formula	symmetry	system	functional	remark	substitution energy [eV]
Cd5Zn3S7Se	P3m1	Cl substituting for S (site 5 of 7), 1 in 21	LDA	doubtful: it includes the strain energy of another functional's geometry	0.91